First-principles data

Compound; System; Functional; Remark; Result
CH₃CHC adsorbate on Mo₅Si₃(110), Si-terminated; -; r2SCAN+rVV10//rev-vdW-DF2; the same calculation in rev-vdW-DF2 missed its lab check; formation energy (against CH4(g) and H2(g)) 2.72 eV
Cl on O's site in amorphous In-Ga-Zn oxide (In:Ga:Zn = 1:3:2); at an O site originally bonded to Ga at 1.82 Å, Zn at 1.99 Å, Zn at 2.00 Å, Zn at 2.02 Å, Fermi level at the conduction band minimum, against ½Cl2 and ½O2; HSE06; "a learned potential made the glass; not checked against measurements; one site in one model; includes a lasting rearrangement of the glass"; formation energy (charge -1) 2.96 eV
one extra H2O molecule (intact or dissociated into two OH groups) in amorphous In-Ga-Zn-O (In:Ga:Zn = 3:2:1); at a site beside a void where it rests at charge 0 as two hydroxyls, with O bonded to Zn at 2.08 Å, In at 2.13 Å, In at 2.25 Å, and O bonded to In at 2.13 Å, In at 2.46 Å, Fermi level at the conduction band minimum, against water vapour; DD-PBE0; "a learned potential made the glass; not checked against measurements, and a related check on crystals missed; without dispersion; one site in one model"; formation energy (charge 0) -0.29 eV
CH₂ adsorbed on Si-terminated PtSi(011) (axes b < a < c); -; RPBE//rev-vdW-DF2; the same calculation in rev-vdW-DF2 missed its lab check; formation energy (against CH4(g) and H2(g)) 1.31 eV
OH on CO-precovered Rh(111) (6.0 CO/nm²); periodic surface cell of 1.01 square nanometres; RPBE//rev-vdW-DF2; the same calculation in rev-vdW-DF2 missed its lab check on clean surfaces; "formation energy (against H2O(g) and H2(g)) 0.52 eV; change in adsorption energy from the clean surface (positive if weaker) -0.01 eV"
CHCHO on Ru(101̄1); -; rev-vdW-DF2; this method missed its lab check; formation energy (against CH4(g), H2O(g) and H2(g)) 1.41 eV
single hydrogen atom at an oxygen vacancy site in amorphous In-Ga-Zn oxide, cation ratio In:Ga:Zn = 2:1:1; averaged over 5 sites coordinated by 3 In and 1 Zn, E_F at the CBM, referenced to ½O₂ and ½H₂; HSE06; "a learned potential made the glass; not checked against measurements"; formation energy (charge +1) 3.03 eV
amorphous InGaZnO₄ with one O atom replaced by N; O site originally coordinated by Ga (1.82 Å), Zn (2.01 Å) and In (2.11 Å), E_F at the CBM, referenced to ½N₂ and ½O₂; r²SCAN; "a learned potential made the glass; not checked against measurements, and a related check on crystals missed; one site in one model"; "formation energy (charge +1) 5.20 eV; formation energy (charge -1) 3.64 eV"